First-principles data

r2SCAN meta-GGA run on Zn₂Ta₃NbN₈ [R-3m, rhombohedral] (remark: doubtful: the cell and its end members may not have kept one structure) finished: mixing energy relative to ZnTa₂N₄ and ZnNb₂N₄ in the Fd-3m structure = 0.650 meV atom⁻¹
GGA-PBEsol run on Zn₂TaNb₃N₈ [R-3m, rhombohedral] (remark: doubtful: the cell and its end members may not have kept one structure) finished: mixing energy relative to ZnTa₂N₄ and ZnNb₂N₄ in the Fd-3m structure = 0.639 meV atom⁻¹